Computed values

compound; space group; system; theory; Bader charge of Zr (ground state) [e]; change in the Bader charge of Zr (from the perfect crystal) [e]
monoclinic ZrO₂; P2₁/c, No. 14; point defect Li_Zr, charge -3, atom: Zr with 7 O at 1.95 to 2.34 Å, 3.7 Å from the defect; r2SCAN; 2.62; -0.04